{"compound": "KYF4 (potassium yttrium tetrafluoride)", "space_group": "R-3m", "system": "(11-20) surface plane, t_film = 6.0 Å", "method": "r²SCAN+SOC", "E_surf [J m-2]": 0.49}
{"compound": "SnGeSeTe", "space_group": "R3m", "system": "(11-20) surface plane, t_film = 8.4 Å", "method": "DFT-PBE", "remark": "doubtful: it includes the strain energy of another functional's geometry", "E_surf [J m-2]": 0.21}
{"compound": "CrB-type CaSi", "space_group": "Cmcm", "system": "(001) surface, 3.9 Å film", "method": "PET-MAD-S 1.6 (machine-learned potential)", "E_surf [J m-2]": 0.92}
{"compound": "Pt2InAs", "space_group": "Pmn21", "system": "(100) surface plane, t_film = 5.5 Å", "method": "PET-OMAD-S (machine-learned potential)", "E_surf [J m-2]": 1.21}
{"compound": "thortveitite-type yttrium pyrosilicate", "system": "(110) surface plane, t_film = 10.8 Å", "method": "DFT-PBE", "E_surf [J m-2]": 0.92}
{"compound": "In2CN", "space_group": "R-3m", "system": "(11-20) surface plane, t_film = 6.7 Å", "method": "PET-OMAD-S (machine-learned potential)", "E_surf [J m-2]": 1.35}
{"compound": "RuNi2Cu2", "space_group": "C2/m", "system": "(001) surface plane, t_film = 8.1 Å", "method": "SevenNet-l3i5 (machine-learned potential)", "E_surf [J m-2]": 1.82}
{"compound": "Hf2VC3", "space_group": "C2/m", "system": "(100) surface plane, t_film = 13.5 Å", "method": "DFT-PBE", "E_surf [J m-2]": 1.44}
{"compound": "Co", "space_group": "Fm-3m", "system": "(111) surface, 10.0 Å film", "expt.": "Co (Fm-3m): mean surface energy 1.95 J/m² (solid-vapour, near melting point)", "method": "DFT (LDA)", "remark": "doubtful: it includes the strain energy of another functional's geometry", "E_surf [J m-2]": 2.98}
{"compound": "CoNiGeSi", "space_group": "P4mm", "system": "(110) surface, 4.4 Å film", "method": "DFT-PBE", "remark": "doubtful: it includes the strain energy of another functional's geometry", "E_surf [J m-2]": 0.94}
{"compound": "W2MoSi6", "space_group": "C2/m", "system": "(100) surface plane, t_film = 3.9 Å", "method": "WC", "remark": "doubtful: it includes the strain energy of another functional's geometry", "E_surf [J m-2]": 2.44}
{"compound": "full-Heusler MnCo2Si", "system": "(110) surface plane, t_film = 5.8 Å", "method": "DFT (LDA)", "E_surf [J m-2]": 2.58}
{"compound": "W2MoGe2Si4", "space_group": "Imm2", "system": "(010) surface plane, t_film = 9.8 Å", "method": "PET-OMAD-S (machine-learned potential)", "E_surf [J m-2]": 2.38}
{"compound": "Mg3ZnO4", "space_group": "P4/mmm", "system": "(110) surface plane, t_film = 4.3 Å", "method": "rigid-ion Morse (force field)", "E_surf [J m-2]": 1.07}
{"compound": "TaNbP4", "space_group": "Cm", "system": "(010) surface, 6.5 Å film", "method": "DFT-PBE", "remark": "doubtful: it includes the strain energy of another functional's geometry", "E_surf [J m-2]": 1.92}
{"compound": "InAlSb2", "space_group": "R3m", "system": "(11-20) surface plane, t_film = 4.4 Å", "method": "DFT (LDA)", "E_surf [J m-2]": 0.51}
{"compound": "WMo", "space_group": "Pmmm", "system": "(001) surface plane, t_film = 6.7 Å", "method": "PET-MAD-S 1.6 (machine-learned potential)", "E_surf [J m-2]": 3.29}
{"compound": "Mo5As4", "space_group": "I4/m", "system": "(110) surface plane, t_film = 20.3 Å", "method": "DFT (r2SCAN)", "remark": "doubtful: it includes the strain energy of another functional's geometry", "E_surf [J m-2]": 1.06}
{"compound": "Ti3CN2", "space_group": "C2/m", "system": "(100) surface, 9.0 Å film", "method": "DFT (LDA)", "remark": "doubtful: it includes the strain energy of another functional's geometry", "E_surf [J m-2]": 3.81}
{"compound": "Zr2InC MAX phase", "system": "(10-10) surface plane, t_film = 5.8 Å", "method": "DFT-PBEsol", "E_surf [J m-2]": 2.23}
{"compound": "TiMoAlC", "space_group": "P-3m1", "system": "(11-20) surface plane, t_film = 7.6 Å", "method": "PET-MAD-S 1.6 (machine-learned potential)", "E_surf [J m-2]": 2.59}
{"compound": "CuAlTe2", "space_group": "R-3m", "system": "(11-20) surface, 4.0 Å film", "method": "PET-MAD-S 1.6 (machine-learned potential)", "E_surf [J m-2]": 0.05}
{"compound": "bct tin", "space_group": "I4/mmm", "system": "(101) surface plane, t_film = 11.0 Å", "expt.": "Sn (I41/amd): mean surface energy 0.68 J/m² (at the melting point)", "method": "rSCAN", "remark": "doubtful: it includes the strain energy of another functional's geometry", "E_surf [J m-2]": 0.31}
{"compound": "alpha-quartz SiO2", "space_group": "P3221", "system": "(0001) surface, 7.4 Å film", "expt.": "SiO2 (quartz, P3121): mean surface energy 0.78 J/m² (powder)", "method": "DFT-PBE", "E_surf [J m-2]": 2.22}